formula	symmetry	functional	remark	isotropic average of the electron mobility at room temperature [cm2/V·s]	electron mobility perpendicular to the c axis at room temperature [cm2/V·s]	c-axis component of the electron mobility tensor at room temperature [cm2/V·s]	average electron mobility in the strained plane at room temperature [cm2/V·s]	300 K electron mobility, perpendicular to the plane of strain [cm2/V·s]	μh (300 K, directional average) [cm2/V·s]
scandium indium nitride Sc2InN3	I4/mmm	PBEsol on HSE06 bands + SOC	doubtful	266.9	400.1	0.444	400.1	0.444	144.7